Calculations on the Pb_Ag defect in Rb2AgBr3 (#62) (1 in every 8 substituted) with GGA-PBEsol (remark: doubtful) yield a substitution energy E_sub of 1.12 eV.

With SevenNet-0 (machine-learned potential), we obtain for the Eu_Ba defect in BaZnIn4 (#11) (1 in every 4 substituted) a substitution energy E_sub of 0.14 eV.

With optPBE-vdW, we obtain for the S_O defect in CaCuO2 (#123) (1 in every 16 substituted) (remark: doubtful: it includes the strain energy of another functional's geometry) a substitution energy E_sub of 3.00 eV.

With r²SCAN, we obtain for Cd substituting for In in Rh2PtIn (I4/mmm) (1 in 8) a substitution energy E_sub of 0.85 eV.

Calculations on the As_N defect (6-fold site) in Mg5ZnN4 (#59) (1 in every 16 substituted) with HSE (remark: doubtful: it includes the strain energy of another functional's geometry) yield a substitution energy E_sub of 1.38 eV.

Calculations on the Ag_Ni defect in Ni2Cu4Al9 (#164) (1 in every 6 substituted) with HSE yield a substitution energy E_sub of 2.29 eV.

With PET-OMat-S (machine-learned potential), we obtain for Br substituting for S (site 1 of 3) in AgCu2PS4 (Pmn21) (1 in 16) a substitution energy E_sub of 0.57 eV.

Calculations on Ni substituting for Cu (site 1 of 3) in Sc2Cu4Ga3Al (P-4m2) (1 in 16) with GGA-PBEsol yield a substitution energy E_sub of -0.33 eV.

With DFT-LDA, we obtain for the Si_N defect (site 2 of 5) in In3Ga2N5 (#8) (1 in every 15 substituted) (remark: doubtful: it includes the strain energy of another functional's geometry) a substitution energy E_sub of 4.12 eV.

With HSE, we obtain for the Au_Cu defect in CaNi3CuB (#191) (1 in every 6 substituted) (remark: doubtful: it includes the strain energy of another functional's geometry) a substitution energy E_sub of -0.62 eV.

With optB88-vdW, we obtain for the Si_As defect in AlB3P3As (#6) (1 in every 8 substituted) (remark: doubtful: it includes the strain energy of another functional's geometry) a substitution energy E_sub of 0.69 eV.

With r2SCAN+rVV10, we obtain for P substituting for Se (site 1 of 3) in W2SSe3 (Pmm2) (1 in 12) (remark: doubtful: it includes the strain energy of another functional's geometry) a substitution energy E_sub of 1.33 eV.

With MACE-MPA-0+D3(BJ) (machine-learned potential), we obtain for the As_S defect in LaAuSTe (#57) (1 in every 8 substituted) a substitution energy E_sub of 1.75 eV.

With GGA-PBEsol, we obtain for the N_O defect in Cs2MoOBr5 (#107) (1 in every 4 substituted) a substitution energy E_sub of 3.07 eV.

Calculations on Cd substituting for Au in Na3AuO2 (P42/mnm) (1 in 8) with HSE yield a substitution energy E_sub of 1.02 eV.

Calculations on the Cl_O defect (site 2 of 3) in alpha-BaZrP2O8 (1 in every 32 substituted) with SevenNet-l3i5+D3(BJ) (machine-learned potential) yield a substitution energy E_sub of 2.52 eV.

Calculations on the Te_Si defect (site 1 of 2) in silicon dioxide (#15) (1 in every 12 substituted) with r²SCAN yield a substitution energy E_sub of 7.33 eV.

With OFR2, we obtain for the Sb_Te defect (next to 5 Pb and 1 Sn) in Pb3Sn2HgTe6 (#6) (1 in every 12 substituted) (remark: doubtful: it includes the strain energy of another functional's geometry) a substitution energy E_sub of 1.00 eV.

With HSE, we obtain for the Zn_Al defect (10-fold site) in NiAl2 (#139) (1 in every 20 substituted) a substitution energy E_sub of 0.95 eV.

With r²SCAN, we obtain for the Fe_Ni defect in L12 PtNi3 (#221) (1 in every 24 substituted) a substitution energy E_sub of -0.55 eV.

Calculations on the Bi_Sn defect in HfRh6Sn (#123) (1 in every 4 substituted) with GGA-PBEsol yield a substitution energy E_sub of 0.98 eV.

Calculations on Sb substituting for Nb in fergusonite LuNbO4 (C2/c) (1 in 4) with GGA-PBEsol yield a substitution energy E_sub of 4.89 eV.

Calculations on the Ag_Pt defect (10-fold site) in Pt8Al2Si (#2) (1 in every 24 substituted) with mBEEF (remark: doubtful: it includes the strain energy of another functional's geometry) yield a substitution energy E_sub of 0.57 eV.

With r2SCAN+rVV10, we obtain for the Fe_Ir defect in Mo2Ir3Rh3 (#187) (1 in every 9 substituted) a substitution energy E_sub of 0.63 eV.

Calculations on the Sn_Ga defect in In2GaAlN4 (#111) (1 in every 4 substituted) with optB86b-vdW (remark: doubtful: it includes the strain energy of another functional's geometry) yield a substitution energy E_sub of 1.59 eV.

With BEEF-vdW, we obtain for Ge substituting for Cu (site 3 of 3) in η2-AlCu (C2/m) (1 in 15) (remark: doubtful: it includes the strain energy of another functional's geometry) a substitution energy E_sub of 1.80 eV.

Calculations on the Ge_Al defect (site 2 of 3) in InAl3P3As (#1) (1 in every 12 substituted) with r²SCAN yield a substitution energy E_sub of 2.34 eV.

Calculations on the Au_Ni defect in CuNiP (#216) (1 in every 8 substituted) with GGA-PBEsol yield a substitution energy E_sub of 1.51 eV.

Calculations on Sc substituting for Ti in TiTaCr4 (F-43m) (1 in 4) with r2SCAN+rVV10 yield a substitution energy E_sub of 0.73 eV.

With rev-vdW-DF2, we obtain for the Pb_Mo defect (next to 8 Mo) in W3Mo5 (#229) (1 in every 20 substituted) (remark: doubtful: it includes the strain energy of another functional's geometry) a substitution energy E_sub of 2.29 eV.

With GGA-PBEsol, we obtain for the B_C defect in Zr8C3N4O (#166) (1 in every 6 substituted) a substitution energy E_sub of 0.84 eV.

With HSE, we obtain for Ca substituting for Hg in stannite Cu2HgGeS4 (I-42m) (1 in 4) (remark: doubtful: it includes the strain energy of another functional's geometry) a substitution energy E_sub of -3.50 eV.